DFT results

polar o-Hf0.5Zr0.5O2 with 12.5% of the cations replaced by La and 3.12% of the O sites left vacant as compensation, (001) film at +2% biaxial strain, one quasi-random Hf14Zr14La4O62 cell, single domain, axis 1 the long one and 3 along the polarization as counted from fluorite
functional: LDA
remark: not checked against measurements; the polar phase is strongly distorted
C44: 70 GPa
C55: 49 GPa
C66: 66 GPa

polar o-Hf0.5Zr0.5O2 with 6.25% of the cations replaced by Al and 1.56% of the O sites left vacant as compensation, (001) film at 0% biaxial strain, one quasi-random Hf15Zr15Al2O63 cell, single domain, axis 1 the long one and 3 along the polarization as counted from fluorite
functional: LDA
remark: not checked against measurements
C44: 73 GPa
C55: 69 GPa
C66: 111 GPa

polar o-ZrO2 with 6.25% of the cations replaced by Y and 1.56% of the O sites left vacant as compensation, (111) film at -2% biaxial strain, one quasi-random Zr30Y2O63 cell, single domain, axis 1 the long one and 3 along the polarization as counted from fluorite
functional: LDA
remark: not checked against measurements
C44: 81 GPa
C55: 84 GPa
C66: 120 GPa

polar orthorhombic (Pca21) Hf0.5Zr0.5O2 with Eu on 6.25% of the cation sites and compensating vacancies on 1.56% of the O sites, stress-free, one quasi-random Hf15Zr15Eu2O63 cell, single domain, axis 1 the long one and 3 along the polarization as counted from fluorite
functional: PBEsol
remark: not checked against measurements
C44: 81 GPa
C55: 76 GPa
C66: 111 GPa

polar orthorhombic (Pca21) ZrO2 with Ce on 3.12% of the cation sites, stress-free, one quasi-random Zr31CeO64 cell, single domain, axis 1 the long one and 3 along the polarization as counted from fluorite
functional: PBEsol
remark: not checked against measurements
C44: 81 GPa
C55: 82 GPa
C66: 117 GPa

orthorhombic Pca2_1 ZrO2 with La and Al on 6.25% and 6.25% of the cation sites and compensating V_O on 3.12% of the O sites, stress-free, one quasi-random Zr28La2Al2O62 cell, single domain, axis 1 the long one and 3 along the polarization as counted from fluorite
functional: PBEsol
remark: not checked against measurements; the polar phase is strongly distorted
C44: 56 GPa
C55: 48 GPa
C66: 75 GPa

polar orthorhombic (Pca21) Hf0.5Zr0.5O2 with La on 6.25% of the cation sites and compensating vacancies on 1.56% of the O sites, (111) film at 0% biaxial strain, one quasi-random Hf15Zr15La2O63 cell, single domain, axis 1 the long one and 3 along the polarization as counted from fluorite
functional: r2SCAN
remark: not checked against measurements
C44: 85 GPa
C55: 74 GPa
C66: 108 GPa

orthorhombic Pca2_1 Hf0.5Zr0.5O2 with La and Ti on 6.25% and 3.12% of the cation sites and compensating V_O on 1.56% of the O sites, stress-free, one quasi-random Zr15Hf14La2TiO63 cell, single domain, axis 1 the long one and 3 along the polarization as counted from fluorite
functional: LDA
remark: not checked against measurements
C44: 82 GPa
C55: 79 GPa
C66: 113 GPa

polar o-ZrO2 with 18.8% of the cations replaced by Dy and 4.69% of the O sites left vacant as compensation, stress-free, one quasi-random Zr26Dy6O61 cell, single domain, axis 1 the long one and 3 along the polarization as counted from fluorite
functional: r²SCAN+rVV10
remark: not checked against measurements; the polar phase is strongly distorted; a more distorted form of the stress-free polar phase is lower
C44: 64 GPa
C55: 56 GPa
C66: 73 GPa

polar orthorhombic (Pca21) ZrO2 with Ti on 12.5% of the cation sites, stress-free, one quasi-random Zr28Ti4O64 cell, single domain, axis 1 the long one and 3 along the polarization as counted from fluorite
functional: LDA
remark: not checked against measurements
C44: 81 GPa
C55: 84 GPa
C66: 125 GPa

polar orthorhombic (Pca21) Hf0.75Zr0.25O2 with Ba on 3.12% of the cation sites and compensating vacancies on 1.56% of the O sites, stress-free, one quasi-random Hf23Zr8BaO63 cell, single domain, axis 1 the long one and 3 along the polarization as counted from fluorite
functional: r2SCAN
remark: not checked against measurements
C44: 90 GPa
C55: 83 GPa
C66: 118 GPa

polar orthorhombic (Pca21) HfO2 with Zr on 50% of the cation sites, stress-free, one quasi-random Hf16Zr16O64 cell, single domain, axis 1 the long one and 3 along the polarization as counted from fluorite
functional: r²SCAN+rVV10
remark: not checked against measurements
C44: 93 GPa
C55: 95 GPa
C66: 135 GPa

polar o-HfO2 with 6.25% of the cations replaced by Al and 1.56% of the O sites left vacant as compensation, (111) film at -2% biaxial strain, one quasi-random Hf30Al2O63 cell, single domain, axis 1 the long one and 3 along the polarization as counted from fluorite
functional: LDA
remark: not checked against measurements; the polar phase is strongly distorted
C44: 0.0 GPa
C55: 49 GPa
C66: 68 GPa

In- and Nb-codoped o-HfO2 (Pca2₁), In at 6.25% and Nb at 6.25% of the cation sublattice, stress-free, one quasi-random Hf28In2Nb2O64 cell, single domain, axis 1 the long one and 3 along the polarization as counted from fluorite
functional: r2SCAN
remark: not checked against measurements
C44: 93 GPa
C55: 87 GPa
C66: 129 GPa

polar o-ZrO2 with 3.12% of the cations replaced by Ba and 1.56% of the O sites left vacant as compensation, (001) film at 0% biaxial strain, one quasi-random Zr31BaO63 cell, single domain, axis 1 the long one and 3 along the polarization as counted from fluorite
functional: r2SCAN
remark: not checked against measurements
C44: 83 GPa
C55: 76 GPa
C66: 108 GPa

polar orthorhombic (Pca21) HfO2 with Sn on 12.5% of the cation sites, stress-free, one quasi-random Hf28Sn4O64 cell, single domain, axis 1 the long one and 3 along the polarization as counted from fluorite
functional: LDA
remark: not checked against measurements
C44: 95 GPa
C55: 92 GPa
C66: 137 GPa